First-principles data

- Ge-substituted GaN (P63mc, N-site dopant fraction 2.78%, dopant concentration 1.2×10²¹ cm⁻³), periodic charge-neutral doping, pristine r2SCAN lattice constants, SOC not included: TASK on r2SCAN geometries (remark: not checked against measurements) dopant-induced CB edge shift (host-core reference) 0.090 eV, band-unfolding weight of the CBM state 93 %, Ge-projected weight of the conduction-band edge 0.9 %, energy of the minority-spin conduction band edge relative to the majority-spin edge 0.015 eV
- TaCl<sub>5</sub> adsorbed on amorphous Si<sub>3</sub>N<sub>4</sub> with 4.3 NH<sub>2</sub> and 4.3 NH per nm², 0.86 intact molecules per nm²: ωB97M-V//r2SCAN+rVV10 (remark: not checked against measurements; one small patch, and a learned potential made the glass; the surface is metastable, as it has a lower form; a bond of the surface opens) adsorption energy, defined as E(adsorbate/surface) − E(surface) − E(free adsorbate) -2.10 eV
- gas-phase reaction HfBr3 → HfBr2 + Br: CCSD(T)//PBE0-D3(BJ) (remark: not checked against measurements) Δ<sub>r</sub>H(298 K) 425.1 kJ/mol
- amorphous GaZnO_x (Ga/Zn = 1/2), O atom (of a hydroxyl; neighbours Zn at 2.06 Å (which has 4 O), Zn at 2.21 Å (4 O), Zn at 2.30 Å (5 O); H at 0.973 Å; 0.97 Å from the defect) at interstitial H (charge +1; as a hydroxyl; nearest metals Zn at 2.5 Å, Zn at 2.5 Å, Zn at 2.7 Å, Zn at 2.9 Å and Zn at 3.2 Å): r2SCAN (remark: not checked against measurements; a learned potential made the glass; includes a lasting rearrangement of the glass; without the cell's charged background, about 0.2 eV higher per unit of positive charge; with the core hole its sign may differ) initial-state O 1s core-level binding energy shift relative to the O average in the defect-free film 0.62 eV, O 1s binding energy shift without final-state effects, relative to the same atom in the absence of the defect 0.97 eV